crystal	system	functional	outward z-displacement of SiCl at time 9.94 fs [angstrom]	outward z-displacement of SiCl at time 20.82 fs [angstrom]	outward z-displacement of SiCl at time 35.24 fs [angstrom]	outward z-displacement of SiCl at time 50.64 fs [angstrom]	outward z-displacement of SiCl at time 72.64 fs [angstrom]	outward z-displacement of SiCl at time 99.04 fs [angstrom]
H-terminated Si(111) (initially one H per surface Si) with 5.2 H atoms per nm² replaced by Cl	recoil ejection of SiCl from the surface, T = 0 K, supercell area 1.15 nm², one trajectory following a 8.998 eV outward normal recoil of the whole SiCl species, with its Si atom 2.07 Å deeper than the topmost atom and 3 Si–Si bonds to the surface	r2SCAN molecular dynamics	0.51	1.02	1.56	2.01	2.52	3.01